Calculated properties

PBE+D3(BJ) run on ordered W0.75Mo0.25Te2 [Pm], at 4 gigapascals finished: DOS near EF (about ±0.4 eV) = 0.312 states/eV per atom